{"formula": "WMoSe4", "sg": "Pmmn", "case": "sheet, 1 layer", "xc": "revPBE", "remark": "doubtful: it includes the strain energy of another functional's geometry", "energy of formation [eV per atom]": -0.58}
{"formula": "Mg₃Zn₂CdTe₆", "sg": "Cm, #8", "xc": "PBEsol", "energy of formation [eV per atom]": -0.59}
{"formula": "LaCuOS", "sg": "P4/nmm", "xc": "PBE", "energy of formation [eV per atom]": -2.04}
{"formula": "RuNiSi2", "sg": "P21", "xc": "r2SCAN", "energy of formation [eV per atom]": -0.59}
{"formula": "Nb₄C₃N", "sg": "P6̄m2, #187", "xc": "PBE", "energy of formation [eV per atom]": -0.46}
{"formula": "GaPO₄ (gallium phosphate)", "sg": "I4̄, #82", "xc": "MACE-MPA-0 (machine-learned potential)", "energy of formation [eV per atom]": -2.31, "expt.": "GaPO4 (trigonal, P3121): formation enthalpy = -1413 kJ/mol"}
{"formula": "Ga₂TeSe", "sg": "Cm, #8", "xc": "PBE+D3(BJ)", "energy of formation [eV per atom]": -0.35}
{"formula": "GaAl₃P₃As", "sg": "R3m, #160", "xc": "r²SCAN+rVV10", "remark": "doubtful: it includes the strain energy of another functional's geometry", "energy of formation [eV per atom]": -0.63}
{"formula": "NiSn₄", "sg": "Ccce, #68", "xc": "PBE", "remark": "doubtful: it includes the strain energy of another functional's geometry", "energy of formation [eV per atom]": -0.08}
{"formula": "ZrMoS₄", "sg": "Pmmn, #59", "case": "two-dimensional structure, 1 layer", "xc": "PET-OMat-S (machine-learned potential)", "remark": "doubtful: it includes the strain energy of another functional's geometry", "energy of formation [eV per atom]": -1.03}
{"formula": "Sn₃Ge₂Si", "sg": "P3m1, #156", "xc": "SevenNet-l3i5 (machine-learned potential)", "energy of formation [eV per atom]": 0.09}
{"formula": "In₃Al₂Sb₅", "sg": "Imm2, #44", "xc": "PET-OMat-S (machine-learned potential)", "energy of formation [eV per atom]": -0.12}
{"formula": "Ga₂Al₂AsP₃", "sg": "Pm, #6", "xc": "r²SCAN+D3(BJ)", "remark": "doubtful: it includes the strain energy of another functional's geometry", "energy of formation [eV per atom]": -0.58}
{"formula": "TaSnS₄", "sg": "P2/m, #10", "xc": "PET-OMAD-S (machine-learned potential)", "remark": "doubtful: it includes the strain energy of another functional's geometry", "energy of formation [eV per atom]": -0.73}
{"formula": "ScAlN₂", "sg": "P4/mmm, #123", "xc": "PBEsol", "energy of formation [eV per atom]": -1.54}
{"formula": "WTiO₄", "sg": "I4̄m2, #119", "xc": "LDA", "remark": "doubtful: it includes the strain energy of another functional's geometry", "energy of formation [eV per atom]": -2.77}
{"formula": "Ge₄O₂SeTe", "sg": "Pm, #6", "xc": "MS2", "remark": "doubtful: it includes the strain energy of another functional's geometry", "energy of formation [eV per atom]": -0.53}
{"formula": "GeBi₂Te₄", "sg": "R3̄m, #166", "case": "two-dimensional structure, 1 layer", "xc": "r2SCAN", "remark": "doubtful: it includes the strain energy of another functional's geometry", "energy of formation [eV per atom]": -0.18}
{"formula": "β-Ge3N4", "sg": "P63/m", "xc": "r2SCAN", "energy of formation [eV per atom]": -0.16, "expt.": "Ge3N4 (phase not stated): formation enthalpy = -15.7 kcal/mol (298 K)"}
{"formula": "HfTiN₂", "sg": "Pmmn, #59", "xc": "PBEsol", "energy of formation [eV per atom]": -1.95}
{"formula": "SnGe₄", "sg": "Imm2, #44", "xc": "PBEsol", "energy of formation [eV per atom]": 0.03}
{"formula": "CdIn₂Se₄ (cadmium indium selenide)", "sg": "P4̄2m, #111", "xc": "WC", "energy of formation [eV per atom]": -0.53}
{"formula": "LiBiO₃ (lithium bismuthate)", "sg": "R3̄, #148", "xc": "rSCAN", "energy of formation [eV per atom]": -1.35}
{"formula": "SiGeC₂", "sg": "P4/mmm, #123", "xc": "PBE", "energy of formation [eV per atom]": 0.92}